Q: What does r²SCAN+U give for Nb₁₈Ti₅FeO₃₆ in P3, #143 (remark: the magnetic order is undecided)?
A: The magnetic moment per atom is 0.07 Bohr magnetons per atom.